Computed values

Compound, System, Method, Remark, Screening function at r = 0.5 Å, Screening function at r = 0.6 Å, Screening function at r = 0.7 Å, Screening function at r = 0.8 Å, Screening function at r = 0.9 Å, Screening function at r = 1 Å
isolated neutral Ca–Cu diatomic system, "lowest-energy state found, ratio of the interatomic potential to the unscreened nuclear repulsion", scalar-relativistic r2SCAN, not checked against measurements, 0.0647, 0.0404, 0.0260, 0.0176, 0.0123, 0.00861